Calculated properties

1. tetragonal CaCsF2H (P4/mmm): GGA-PBEsol Voigt–Reuss–Hill shear modulus 26.50 GPa, Hill Young's modulus E_H 65.58 GPa, elastic stiffness constant C11 104.2 GPa, elastic stiffness constant C12 26.79 GPa, elastic stiffness constant C13 17.40 GPa, elastic stiffness constant C33 59.56 GPa
2. ReMoAu10 (Imm2): PET-OMat-S (machine-learned potential) Voigt–Reuss–Hill shear modulus 41.02 GPa, Hill Young's modulus E_H 113.0 GPa, highest Gamma-point phonon wavenumber of the calculated cell 161.8 cm⁻¹, E_mix (ref. MoAu5 and ReAu5, both P-62m) -0.481 meV per atom, Hill-averaged Poisson ratio 0.378, polycrystalline longitudinal sound velocity 3.414 km/s
3. rhombohedral Ag2Au2Mg3 (R-3m): MACE-MPA-0 (machine-learned potential) Voigt–Reuss–Hill shear modulus 17.08 GPa, Hill Young's modulus E_H 47.21 GPa, elastic stiffness constant C11 116.5 GPa, elastic stiffness constant C12 53.38 GPa, elastic stiffness constant C13 33.81 GPa, elastic stiffness constant C33 125.6 GPa
4. monoclinic BaBi2Li2Sr (C2/m): HSE06 Voigt–Reuss–Hill shear modulus 24.08 GPa, Hill Young's modulus E_H 57.04 GPa, Hill-averaged Poisson ratio 0.184, polycrystalline longitudinal sound velocity 3.271 km/s, transverse elastic wave velocity in the polycrystal 2.035 km/s, Θ_D (elastic) 212.0 K
5. orthorhombic Ag5AuCu2 (Pmm2): EAM (force field) Voigt–Reuss–Hill shear modulus 34.94 GPa, Hill Young's modulus E_H 95.17 GPa, highest Gamma-point phonon wavenumber of the calculated cell 194.8 cm⁻¹, E_mix (ref. Ag5Cu3 and Ag5Au3, both Pmm2) -23.87 meV per atom, Hill-averaged Poisson ratio 0.362, polycrystalline longitudinal sound velocity 3.789 km/s
6. tetragonal NpSb2Y (P4/mmm): PET-OMat-S (machine-learned potential) Voigt–Reuss–Hill shear modulus 28.90 GPa, Hill Young's modulus E_H 74.02 GPa, E_mix (ref. NpSb and YSb, both Fm-3m) 5.654 meV per atom, Hill-averaged Poisson ratio 0.281
7. monoclinic Ag2In2SeTe3 (C2): MACE-MPA-0 (machine-learned potential) Voigt–Reuss–Hill shear modulus 11.87 GPa, Hill Young's modulus E_H 32.16 GPa, highest Gamma-point phonon wavenumber of the calculated cell 176.2 cm⁻¹, Hill-averaged Poisson ratio 0.354, polycrystalline longitudinal sound velocity 3.059 km/s, transverse elastic wave velocity in the polycrystal 1.454 km/s
8. Ba2Ag3Se2S2 (I4/mmm): SevenNet-l3i5 (machine-learned potential) Voigt–Reuss–Hill shear modulus 15.36 GPa, Hill Young's modulus E_H 40.91 GPa, elastic stiffness constant C11 89.51 GPa, elastic stiffness constant C12 22.37 GPa, elastic stiffness constant C13 28.99 GPa, elastic stiffness constant C33 43.22 GPa
9. AgCuZn2 (I-4m2): PET-MAD-S 1.6 (machine-learned potential) Voigt–Reuss–Hill shear modulus 24.42 GPa, Hill Young's modulus E_H 67.84 GPa, elastic stiffness constant C11 115.1 GPa, elastic stiffness constant C12 108.8 GPa, elastic stiffness constant C13 89.99 GPa, elastic stiffness constant C33 114.8 GPa
10. SnSiGe2Se8 (C2): MACE-MPA-0 (machine-learned potential) Voigt–Reuss–Hill shear modulus 10.38 GPa, Hill Young's modulus E_H 25.93 GPa, highest Gamma-point phonon wavenumber of the calculated cell 382.1 cm⁻¹, E_mix (ref. SnGe3Se8 and SnSi3Se8, both C2) 1.160 meV per atom, Hill-averaged Poisson ratio 0.249, polycrystalline longitudinal sound velocity 2.681 km/s
11. InGa2P2As (Imm2): r²SCAN Voigt–Reuss–Hill shear modulus 44.36 GPa, Hill Young's modulus E_H 111.3 GPa, Hill-averaged Poisson ratio 0.254, polycrystalline longitudinal sound velocity 5.324 km/s, transverse elastic wave velocity in the polycrystal 3.057 km/s, Θ_D (elastic) 356.5 K
12. CoAl (P213): r²SCAN Voigt–Reuss–Hill shear modulus 107.6 GPa, Hill Young's modulus E_H 269.8 GPa, elastic stiffness constant C11 336.0 GPa, elastic stiffness constant C12 105.6 GPa, elastic stiffness constant C44 102.8 GPa, Hill-averaged Poisson ratio 0.254 [lab value: CoAl (B2, Pm-3m): Young's modulus = 294 GPa]